First-principles data

crystal; space group; system; functional; remark; result; expt.
Ga-I; -; point defect Sn_Ga, 1 in 32; DFT-PBEsol; -; electronic DOS in a window of about ±0.4 eV centered on the Fermi energy 0.240 states/eV per atom; -
C49 TiSi2; Cmcm; (001) surface, 3.6 Å film; rVV10; -; electron work function 4.46 eV; TiSi2 (Fddd): work function = 3.95 eV
Ge₃Sn₃N₈; R3̄m; -; hybrid DFT (HSE06); -; "calculated widest gap in the density of states around EF 1.765 eV; calculated ε(lowest unoccupied) − ε(highest occupied) 1.765 eV"; -
Bi2Te3-type In₂Te₃; -; (112̄0) surface, 4.3 Å film; DFT-PBE; -; surface energy γ 0.08 J/m2; -
NiCo₂Si₆; Immm; (1 0 0) surface, 5.7 Å film; DFT-PBE; -; surface energy γ 1.63 J/m2; -
zinc blende CdS; -; -; PET-OMAD-S+D3(BJ) (machine-learned potential); -; "Hill-averaged shear modulus GH 15.47 GPa; aggregate Young's modulus Y (VRH) 42.98 GPa; single-crystal elastic constant C11 75.70 GPa; single-crystal elastic constant C12 59.27 GPa; single-crystal elastic constant C44 23.60 GPa; Hill-averaged Poisson ratio 0.389"; "CdS (P63mc): Poisson's ratio = 0.38; CdS (hexagonal, P63mc): shear modulus = 15 GPa (polycrystal, 293 K), Young's modulus = 42 GPa (polycrystal, 293 K)"
In₄Pd; Ccce; -; DFT-PBE; -; calculated Eg 0.00 eV; -
AlGaIn₂Sb₂As₂; Pmm2; -; PET-OMat-S (machine-learned potential); -; "Hill-averaged shear modulus GH 25.83 GPa; aggregate Young's modulus Y (VRH) 65.53 GPa; maximum phonon frequency at Γ (simulation cell) 305.4 1/cm; ΔE_mix vs. Pmm2 In₂GaAlSb₄ and Pmm2 In₂GaAlAs₄ 21.35 meV atom⁻¹; Hill-averaged Poisson ratio 0.269; empirically estimated Vickers hardness 3.900 GPa"; -
Hf2TiCN2; P3m1; Cl substituting for C, 1 in 4; DFT (LDA); doubtful: it includes the strain energy of another functional's geometry; ΔE_sub 1.40 eV; -
GaNaSe₂; I4/mcm; (1 0 1) surface, 9.9 Å film; MS2; -; calculated Eg 2.34 eV; -
Cr₂CdSe₄; I4₁/amd; point defect Pb_Cr, 1 in 8; DFT (LDA); -; "total spin moment per cell 20 Bohr magnetons; largest local magnetic moment (spin contribution) 3.377 Bohr magnetons"; -
Mo₃WN₄; P3̄m1; point defect Ti_W, 1 in 4; DFT (r2SCAN); -; "lattice parameter a 2.848 angstrom; c lattice constant 11.42 angstrom; ⟨d⟩ from the doped site to its 6 NNs 2.198 angstrom; atomic volume change ΔΩ/Ω0 -0.356 %"; -